| Compound | Symmetry | Method | Magnetic moment per atom [Bohr magnetons per atom] |
|---|---|---|---|
| monoclinic Ca₄Mg₄O(PO₄)₄F₃ | C2, monoclinic | r2SCAN | 0.03 |
| cubic Rb₄KHg₃F₁₂ | Im-3m, cubic | r2SCAN | 0.05 |